DFT results

At the HISS level, AgPt2Ga (space group I4/mmm) (on the lattice of MgPt2Ga) shows a density of states within about 0.2 eV of the Fermi level of 0.199 states/eV per atom and a mean Fermi velocity of 12.86 10⁵ m/s.
At the DFT-PBEsol level, AuAsTe4 (space group C2/m) shows a lowest optical phonon at the zone centre (negative if imaginary) of 47.18 cm⁻¹.